r2SCAN gives off-center C on Cu's site in Cu2Al3 (space group P-3m1) (remark: not checked against measurements; may depend on the cell's size) a formation energy relative to the most stable C site in the extreme Cu-rich limit, where a native defect has zero formation energy of 0.00 eV, a formation energy relative to the most stable C site in the extreme Al-rich limit, where a native defect has zero formation energy of 0.00 eV and a relative formation energy of C (most stable site = 0) at chemical potentials midway between the two limits of 0.00 eV.
r2SCAN gives an In atom (neighbours O at 2.10, 2.12, 2.14, 2.16, 2.20 and 2.48 Å; nearest metal Ga at 2.93 Å; 4.51 Å from the defect) at an O vacancy (charge +1; the missing O was bonded to 1 Ga and 3 Zn; nearest metals Zn at 1.4 Å, Ga at 1.6 Å, Ga at 3.2 Å, Zn at 3.2 Å and Ga at 3.6 Å) in amorphous indium gallium zinc oxide with an atomic ratio of In:Ga:Zn = 1:3:2 (remark: a learned potential made the glass; this form is never the stable one in HSE06) a s contribution to the local spin moment in the PAW sphere of 0.001 electrons, a np↑ − np↓ within the atomic PAW sphere of 0.000 electrons and a d spin density integrated over the atom's PAW sphere of 0.000 electrons.
rev-vdW-DF2 gives CoI on the (0001) surface of cobalt a shortest bond from adsorbate Co to surface Co of 2.23 Å, a smallest bond length between I of the adsorbate and Co of the surface of 2.70 Å and an adsorbate Co–I bond length of 2.71 Å.
optB88-vdW//rev-vdW-DF2 gives the reaction Mo(N(CH3)2)(NH3)* → Mo(N(CH3)2)(NH2)* + H* on Mo/N-terminated β-Mo2N(001) (remark: the same calculation in rev-vdW-DF2 missed its lab check) an intrinsic activation energy of the surface step, from the adsorbed reactant of 0.66 eV.
r2SCAN predicts that interstitial O in amorphous In-Ga oxide (In:Ga = 1:5) (at a site where it rests at charge 0 as a peroxide ion, with O bonded to Ga at 1.89 Å, In at 2.19 Å, and O bonded to Ga at 1.92 Å, Ga at 1.99 Å, Fermi level at the conduction band minimum, against ½O2) (remark: a learned potential made the glass; not checked against measurements, and a related check on crystals missed; one site in one model) has an E_form, charge state 0 of 0.96 eV and an E_form, charge state -2 of -1.73 eV.
ωB97M-V//ωB97X-D3(BJ) gives the gas-phase dissociative ionization e⁻ + InCl2(Me-amd) → InCl2⁺ + Me-amd + 2 e⁻ (Me-amd: N,N'-dimethylacetamidinato) (remark: not checked against measurements) a thermodynamic threshold (T = 0 K) of 11.62 eV.
harmonic transition-state theory on optB88-vdW//rev-vdW-DF2 gives NH3(ads) → NH2(ads) + H(ads) on TiN(100) with mixed N/Ti termination (remark: the same calculation in rev-vdW-DF2 missed its lab check on barriers) a log10 kf(200 °C) in s⁻¹ of 2.1, a log10 kf(300 °C) in s⁻¹ of 3.8, a log10 kf(400 °C) in s⁻¹ of 5.1, a log₁₀(k_−1/s⁻¹), reverse step, per site with θ = 1 for each reacting adsorbate, T = 300 °C of 8.0 and a common logarithm of the reaction probability per molecule striking the surface from the gas at 300 °C of -4.3.
a collision-limit estimate on CCSD(T)//PBE0-D3(BJ) predicts that the gas-phase reaction BMe2(OSiH3) → BMe2 + OSiH3 (remark: not checked against measurements) has a common logarithm of an upper bound on the high-pressure-limit rate constant in s⁻¹ at 200 °C of -50.5, a common logarithm of an upper bound on the high-pressure-limit rate constant in s⁻¹ at 300 °C of -38.4 and a common logarithm of an upper bound on the high-pressure-limit rate constant in s⁻¹ at 400 °C of -29.8.
ωB97X-D3(BJ) predicts that the reactant complex of the gas-phase reaction Si(CH3)3(N(CH3)2) + B(OH)(OSiH3)2 → Si(CH3)3(OB(OSiH3)2) + HN(CH3)2 (singlet; second reactant: a molecular model of boron's hydroxyl; surface modeled: silica) has a H–N distance (bond formed in the reaction) of 1.76 Å and a bond order (Mayer) of the H–N bond formed on going from reactants to products of 0.11.
harmonic transition-state theory on RPBE//rev-vdW-DF2 predicts that the reaction SiBr3* → SiBr2* + Br* on Si-terminated tetragonal WSi2(112) (remark: the saddle has no imaginary mode on a rigid slab; the saddle is mainly another motion than the bond's breaking) has a log10 kf(200 °C) in s⁻¹ of 7.2, a log10 kf(300 °C) in s⁻¹ of 8.1, a log10 kf(400 °C) in s⁻¹ of 8.7 and a log₁₀(k_−1/s⁻¹), reverse step, per site with θ = 1 for each reacting adsorbate, T = 300 °C of 5.1.
r2SCAN with semicore states gives an O atom (bonded to 2 In, 1 Ga and 1 Zn at 1.91 to 2.27 Å) in amorphous indium gallium zinc oxide with an atomic ratio of In:Ga:Zn = 2:1:3 (non-defective cell, melt-quench realization 2) (remark: such values missed their lab check; a learned potential made the glass) a ¹⁷O quadrupole coupling C_Q (eQV_zz/h) of 2.49 MHz.
r2SCAN+rVV10 gives Hf(OEt)4 adsorbed on Si(100)-(2×1), with one H on each dimer atom (not dissociated, surface concentration 0.42E14 cm-2) a nearest nonbonded approach of adsorbate Hf to surface H of 2.96 Å, a largest change in Hf-O bond length on adsorption of 0.036 Å and a largest change in C-O bond length on adsorption of 0.012 Å.
PBEsol + Landauer transport gives the hcp Ru(0001) / 3 atomic planes of Ta-terminated WC-type TaN(0001) / hcp Ru(0001) junction (stacking sequence from the bottom, 16:13:16 surface-cell match, coherency strain at most 1.4%, relative azimuthal rotation of close-packed rows between neighbours 14° then 14°) (remark: the same calculation in r2SCAN missed its lab check on sharp joins of pure metals; an idealized interface; a layer is distorted or partly rebuilt; a lower structure may exist) a RA product of 1.10 fΩ m², a mean probability of electron backscattering at the interface of 64.8 % and a Landauer–Büttiker conductance per unit area of 0.5892 ×10¹⁵ S/m².
scalar-relativistic r2SCAN predicts that an isolated pair of neutral Al and Ta atoms (lowest electronic state found) has an energy spacing of the two most stable electronic configurations identified at an interatomic distance of 2 Å of 0.05 eV, an energy spacing of the two most stable electronic configurations identified at an interatomic distance of 2.2 Å of 0.12 eV and an energy spacing of the two most stable electronic configurations identified at an interatomic distance of 2.4 Å of 0.01 eV.
RPBE//rev-vdW-DF2 gives the reaction TaCp(CO)4* → Ta(cyclo[CCHCHCHCH])(CO)4* + H* on Si-terminated TaSi2(10-12) (remark: this method puts whole depositions too far uphill; the surface itself rearranges) a reaction energy with each species adsorbed separately of -0.23 eV.
ωB97X-D3(BJ) gives gaseous RhF(CO)3 (name: tricarbonylfluororhodium) a θ_max(C–Rh–F) of 180 °.
rev-vdW-DF2 gives HI adsorbed on Si-terminated CoSi2(111) (remark: some starts fell apart, so it may be short-lived) a ΔE_ZPE upon adsorption of 0.03 eV, a Bader net charge Q_ads of -0.02 e, a ΔΦ (after minus before adsorption) at one adsorbate per 1.12 nm² of -0.18 eV and a maximum harmonic vibrational wavenumber of the adsorbate of 2077 1/cm.
r2SCAN-D4//ωB97X-D3(BJ) gives H-atom loss on electron ionization of gaseous PH2(NH2) (products: PH(NH2)⁺ + H + 2 e⁻) (remark: not checked against measurements) a thermodynamic threshold (T = 0 K) of 10.59 eV.
transition-state theory on rev-vdW-DF2//r2SCAN+rVV10 gives the reaction O-H* + Mo(NtBu)2(NMe2)2 → O-Mo(NtBu)(NHtBu)(NMe2)2* (Mo(NtBu)2(NMe2)2 = bis(tert-butylimido)bis(dimethylamido)molybdenum) on amorphous MoO3 slab with a surface OH density of 4.1 per nm², modeling the native oxide on molybdenum (1.46 nm² supercell, gas pressure 10 Pa) (remark: this method missed its lab check on sticking probabilities; a lower path may exist; an electron probably moves on adsorption; one patch of a glass that a learned potential made; the adsorbed molecule is an ion; with estimated vibrations) a log10 of the rate constant from the adsorbed state in s⁻¹ at 250 °C of 6.5.
ωB97M-V//ωB97X-D3(BJ) gives gaseous Rh(Me-amd)2 (name: bis(N,N'-dimethylacetamidinato)rhodium) (remark: a ground state's spin is unsure; spin-contaminated) an energy change of the cation on relaxation from the neutral geometry of -0.16 eV.
HSE06 predicts that Ni2YB2C (space group I4/mmm, tetragonal) (r²SCAN geometry) has a ρ₀λ product along a (constant mean free path approximation) of 9.37 ×10⁻¹⁶ Ω m², a ρ₀λ product along c (constant mean free path approximation) of 13.9 ×10⁻¹⁶ Ω m² and a ρλ product (constant mean free path, from the direction-averaged conductivity) of 10.5 ×10⁻¹⁶ Ω m².
r2SCAN+rVV10 predicts that an M-phase (P21/c) HfO2 (001) film with 6 layers of metal ions and vacuum on both sides (with 1 × (2 N in place of 3 O) per side per cell, in-plane cell area 26 Å²) (remark: not checked against measurements) has a surface stress fxx (x along the 5.09 Å cell edge, tensile > 0) of -0.35 N/m, a transverse surface stress (90° to the 5.09 Å cell axis, tensile > 0) of 5.19 N/m and a shear surface stress abs(f12) (axis 1 along the 5.09 Å lattice vector) of 4.77 N/m.
transition-state theory on ωB97M-V//r2SCAN+rVV10 gives TiCl4 adsorbed on a full inhibitor layer of acetylacetone (enol) (bound by Hacac + NH2* → C5H7O2* + NH3; 3.4 per nm²) on amorphous Si3N4 with 4.3 NH2 and 4.3 NH per nm² (1.16 nm² cell, gas at 10 Pa) (remark: not checked against measurements; one patch of a glass that a learned potential made; the slab has a lower form; with estimated vibrations) a log10 of the equilibrium fractional coverage by the intact molecule at 250 °C, ignoring reactions of -4.2.
transition-state theory on r2SCAN+rVV10 predicts that tricarbonyl(trimethylenemethane)ruthenium adsorbed on a full inhibitor layer of aniline (bound by aniline → C6H6N* + ½ H2; 2.0 per nm²) on pristine W(110) (1.48 nm² supercell, gas pressure 10 Pa) (remark: not checked against measurements; the adsorbed molecule has taken so much charge that it has all but reacted; with estimated vibrations) has a log10 of the equilibrium fractional coverage by the intact molecule at 250 °C, ignoring reactions of 0.0.
r2SCAN+rVV10 predicts that the reaction Si-N + H2S → Si-SH + H-N of one molecule with one Si-N bond in hydrogenated amorphous silicon carbonitride (SiCN:H) with 39% H (modelled as Si36N22C28H54) (at one 1.73 Å bond picked as typical, with the attacked Si bonded to 2 N and 2 C, and the leaving N to 1 H and 2 Si at angles of 121° and 123° to the bond, in the product) (remark: the glass is a bond-switching model; the attacked bond doesn't fully break) has a Bader charge on Si at the site of attack of 2.86 e, a partial charge (Bader) on the leaving N of -1.61 e, a Bader charge of the molecule-derived S of -0.64 e and an AIM charge on the hydrogen atom being transferred of 0.43 e.
transition-state theory on optB88-vdW//r2SCAN+rVV10 gives the reaction [C4H9O3P]H* + HfCl4 → [C4H9O3P]HfCl3* + HCl at a full inhibitor layer of butylphosphonic acid (bound by BuPO3H2 + OH* → PC4H10O3* + H2O; 5.4 per nm²) on a-Al2O3 slab with 7.2 surface OH per nm² (1.11 nm² supercell, gas pressure 10 Pa) (remark: not checked against measurements; a product has no bond to the surface, and might desorb; from a constrained structure, not a true saddle; one patch of a glass that a learned potential made; other bonds change too; the reference layer relaxed to a lower form; the slab has a lower form; the top may be a constrained point on the way into the layer; with estimated vibrations) a log10 of the site-normalised net rate (s⁻¹) at 150 °C, parallel reactions not considered of -3.3, a log10 of the site-normalised net rate (s⁻¹) at 250 °C, parallel reactions not considered of -2.7 and a log10 of the site-normalised net rate (s⁻¹) at 350 °C, parallel reactions not considered of -2.3.
r2SCAN gives Ru at the Σ5 (310)[001] symmetric tilt grain boundary in fcc Ir (substituting on the most open Ir site, one solute atom per 0.94 nm²) (remark: this method missed its lab check) an energy change on moving the solute from a substitutional site in bulk Ir to the segregation site of 0.15 eV.
r2SCAN ΔSCF on r2SCAN+rVV10 geometries predicts that a Cl atom (in C2H6ClSi; bonded to Si, and to Ru of the surface) of reacted SiMe2Cl2 (split into C2H6ClSi (on Ru) and Cl (on Ru)) on bare Ru(0001) surface (coverage = 0.99/nm2) (remark: its lab check passed, but had no case like this; other products may be lower) has a Cl 2p3/2 core-level binding energy relative to EF (calibrated against one experimental peak) of 198.96 eV.
HSE06 ΔSCF predicts that an O atom (bonded to 2 Si at 1.62 Å with an angle of 166°; 2.3 Å from the defect's centre; 1.8 Å into the amorphous SiO2 from the interface at the C face (000-1) of 4H-SiC) at interstitial H (charge 0; spin moment 1 μB; 0.3 Å into the amorphous SiO2 from the interface at the C face (000-1) of 4H-SiC) in a stack of 4H-SiC with SiO2 films on its polar faces (remark: atoms' shifts narrowly missed their lab check; one small model of the interface; the mean of any spin-split line) has an O 1s XPS peak shift toward higher binding energy from the average position inside the amorphous SiO2 before the defect is introduced of -0.37 eV.
LAK ΔSCF on r2SCAN geometries gives an In atom (with a share of the trapped electrons; neighbours O at 2.10, 2.15 and 2.15 Å; nearest metal In at 2.74 Å; 2.76 Å from the defect) at interstitial H (charge -1; as a hydroxyl; nearest metals In at 2.6 Å, Zn at 2.6 Å, In at 2.7 Å, In at 2.8 Å and Zn at 2.9 Å) in amorphous indium gallium zinc oxide with an atomic ratio of In:Ga:Zn = 10:1:1 (remark: not checked against measurements; a learned potential made the glass; it may ionize in a larger cell; metals trap two of the electrons, and in HSE06 such forms are almost never as stable as charge +1; without the cell's charged background, about 0.2 eV higher per unit of positive charge) an In 3d core-level shift (CLS) from the mean In binding energy in the pristine film of -0.41 eV.
r2SCAN+rVV10 gives Cl adatom on a bare Rh(111) slab (adsorbate loading of 1.01 per nm²) (remark: this method missed its lab check) a ΔE_ads (negative means binding) of -3.78 eV and an adsorption energy relative to ½ Cl2 of -2.47 eV.
B2GP-PLYP-D3(BJ)//ωB97X-D3(BJ) gives the gas-phase dissociation ZnMe(nBu) → Zn(nBu) + CH3 (remark: not checked against measurements) a BDE at 0 K of 3.03 eV.